According to r2SCAN on r2SCAN+rVV10 geometries, a surface Zr atom (bonded to 6 O, and to O of the adsorbate; 1.1 Å below the adsorbate-free surface's top heavy atom) beside the adsorbed product of the step O-Hf(C5H5)(NMe2)2* + H2O → O-Hf(C5H5)(NMe2)(OH)* + HNMe2 (earlier: HfCp(NMe2)3 binds at O-H and loses NMe2 as HNMe2) on hydroxylated (001) surface of monoclinic ZrO2 with 7.5 bridging OH groups per nm² (adsorption density 0.93 nm⁻²) (remark: the product may have lower forms) has a Bader charge on Zr in the ground state of 2.65 e.
According to RPBE//rev-vdW-DF2, the reaction Ti(N(CH3)2)2(Cp)* → Ti(N(CH3)2)(Cp)* + N(CH3)2* on Si/Ti-terminated C54-TiSi2(131) (axes a < b < c) (remark: this method puts whole depositions too far uphill) has a ΔE_rxn (species adsorbed separately) of -0.86 eV.
According to r2SCAN, Zn2SnO4 (P4122) with Ce replacing 6.25% of the Zn atoms, i.e. 1.5×10²¹ Ce atoms per cm³ (charge-neutral periodic doping, site bonded to 4 oxygen atoms, cell fixed to the undoped r2SCAN lattice, dopant site symmetry 2, no spin-orbit interaction) (remark: not checked against measurements) has a mean energy of the lowest majority-spin Ce f level in the conduction band (above the valence band edge) of 3.08 eV, a bottom of the lowest majority-spin Ce f level in the conduction band (above the valence band edge) of 3.08 eV, a top of the lowest majority-spin Ce f level in the conduction band (above the valence band edge) of 3.09 eV, a filling of the lowest majority-spin Ce f level in the conduction band of 100 % and a share on Ce of the lowest majority-spin Ce f level in the conduction band of 98 %.
At the LAK on r2SCAN geometries level, an O atom (bonded to 2 Ga and 1 Zn; 3.05 Å from the defect) at an O vacancy (charge +2; the missing O was bonded to 3 Ga; nearest metals Ga at 2.3 Å, Ga at 2.3 Å, Ga at 2.9 Å, Zn at 3.0 Å and Ga at 3.0 Å) in amorphous oxide with a metal composition of In:Ga:Zn = 1:4:1 (remark: such values missed their lab check; a learned potential made the glass; includes a lasting rearrangement of the glass) shows a C_Q (e²qQ/h) of ¹⁷O of 4.25 MHz.
At the r2SCAN molecular dynamics level, the recoil ejection of Cl from the surface of hydrogen-terminated silicon (110) surface (one H per topmost atom) after uptake of 1.6 HCl per square nanometer (1.25 nm² slab at 0 K, outermost Cl launched along the outward normal, 1 bond to substrate Si) (remark: this method missed its lab check on differences between elements' cohesive energies) shows a threshold recoil energy for ejection of Cl as Cl2(SiH) of 4.15 eV.
According to r2SCAN with HSE06 band edges, a substitutional Se impurity at the F site (SeF) in fluorite calcium fluoride (μi = μi(pure element) for every species) (remark: not checked against measurements) has a formation energy ΔEf with the Fermi level at the center of the bandgap of 8.29 eV and a lowest-formation-energy charge state at midgap of 0.00 e.
At the r2SCAN+rVV10 level, the reaction Al-O + HF → Al-F + H-O of one molecule with one Al-O bond in LaAlO3 (amorphous) (at a representative 1.79 Å Al–O bond, with the attacked Al coordinated by 4 O, and the leaving O by 2 Al and 1 La at 93° and 126° to that bond) (remark: this method missed its lab check on reaction energies; a learned potential made the glass; other bonds change too; the search is unsure in glasses with a metal; the molecule falls apart with no barrier; the attacked bond doesn't fully break; includes a lasting rearrangement of the glass) shows a Gibbs free energy of reaction at 25 °C with each gas at 1 bar of -0.32 eV, a Gibbs free energy of reaction at 400 °C with each gas at 1 bar of 0.25 eV and a Gibbs free energy of reaction at 900 °C with each gas at 1 bar of 0.99 eV.
At the r2SCAN+rVV10 level, a single Ge adatom on uncoated GaAs(110) shows a nearest Ga neighbor distance in the transition-state geometry of the most favorable hop of 2.60 Å, a saddle-point height over the outermost atom of the clean surface, lowest-energy hopping path of 1.34 Å, a Bader charge at the saddle point of the lowest-barrier hop of 0.21 e and a magnitude of the adatom's Hirshfeld spin moment at the transition state of the lowest-barrier hop of 0.05 μB.